When Rb3NiO2 in No. 136 (under uniaxial strain of +2.25% in the [110] direction, other dimensions fixed) is calculated with r2SCAN, the avg. NN distance rNN is 2.313 Å, the distance from oxygen to the closest atom in its first coordination shell is 1.756 Å and the maximum first-shell O–neighbour separation r_max is 1.766 Å.

We ran r2SCAN on ordered NbMo2.5W2.5 in No. 13 (under biaxial strain of +1% in the (001) plane, other dimensions fixed) and found that its avg. NN distance rNN is 2.750 Å, its distance from molybdenum to the closest atom in its first coordination shell is 2.722 Å and its maximum first-shell Mo–neighbour separation r_max is 2.790 Å.

When Ti4AlN3 in No. 194 (shear strain of +5.4% between the [1-100] and [11-20] directions) is calculated with r2SCAN, the avg. NN distance rNN is 2.156 Å, the distance from aluminum to the closest atom in its first coordination shell is 2.822 Å and the maximum first-shell Al–neighbour separation r_max is 3.051 Å.

When ordered CdS0.6Te0.4 in No. 44 (under biaxial strain of +1.5% in the (010) plane, other dimensions fixed) is calculated with HSE06, the avg. NN distance rNN is 2.627 Å, the distance from cadmium to the closest atom in its first coordination shell is 2.561 Å and the maximum first-shell Cd–neighbour separation r_max is 2.852 Å.